Calculated properties

Within r2SCAN+rVV10, (cyclopentadienyl)tris(dimethylamido)hafnium adsorbed on a full inhibitor layer of pyridine (bound by pyridine → C5H4N* + ½ H2; 4.7 per nm²), less one molecule per cell, on clean W(110) (1.48 nm² periodic slab model) (remark: not checked against measurements) is found to have an energy change on adsorption of the intact molecule (negative if bound) of -1.14 eV. Within HSE06-D3(BJ)//r2SCAN+rVV10, H2 adsorbed on a full inhibitor layer of butylphosphonic acid (bound by BuPO3H2 + OH* → PC4H10O3* + H2O; 4.7 per nm²) on OH-terminated amorphous Ta2O5 (4.7 OH nm⁻²) (1.27 nm² periodic slab model) (remark: r2SCAN+rVV10 missed its lab check on layers' densities and losses; one patch of a glass that a learned potential made; the reference surface relaxed to a lower form; the slab has a lower form) is found to have an energy change on adsorption of the intact molecule (negative if bound) of -0.17 eV. Tricarbonyl(1,3-cyclohexadiene)ruthenium adsorbed on a full inhibitor layer of acetic acid (bound by AcOH → C2H3O2* + ½ H2; 5.6 per nm²) on bare TiN(100) (1.78 nm² cell) was studied in optB88-vdW//r2SCAN+rVV10 (remark: not checked against measurements; its electronic state is in doubt), where its energy change on adsorption of the intact molecule (negative if bound) equals -0.54 eV. Within optB88-vdW//r2SCAN+rVV10, bis(cyclopentadienyl)dimethylhafnium adsorbed on amorphous Si3N4 film surface with NH2 and NH site densities of 4.3 and 4.3 nm⁻², respectively (1.16 nm² periodic slab model) (remark: not checked against measurements; one patch of a glass that a learned potential made; the slab has a lower form) is found to have an energy change on adsorption of the intact molecule (negative if bound) of -0.98 eV.